Q: What does HSE06 hybrid DFT give for interstitial H near the interface of SiO2 on the polar faces of GaN (1.6 Å into the amorphous SiO2 from interface 1, the Ga face, (0001), of GaN against SiO2, bonded to 1 O at charge +1, bonded to 1 Ga at charge -1) (remark: one site in one model; a metastable level; the H stays a proton, with its electrons on the stack's own atoms; this method missed its lab check)?
A: The vertical level above valence band of GaN (charge 0 to +1) is 1.83 eV, the relaxation energy after the vertical transition (charge 0 to +1) is 1.21 eV and the mass-weighted displacement ΔQ between the charge states (+1/0) is 4.2 amu^½ Å.

Q: What does BEEF-vdW on rev-vdW-DF2 geometries give for an ordered monolayer of the aminosilane C15H35NOSi (O-H* + R-SiMe2(NMe2) → O-SiMe2R* + HNMe2, R = 11-hydroxyundecyl) on 4H-SiC(0001), with one OH on each top Si atom (2.44 molecules per nm², 1 per cell) (remark: not checked against measurements; on the hexagonally stacked one of this polytype's two terraces)?
A: The reaction energy per molecule (from the uncoated surface and the gas, negative if favourable) is -0.51 eV.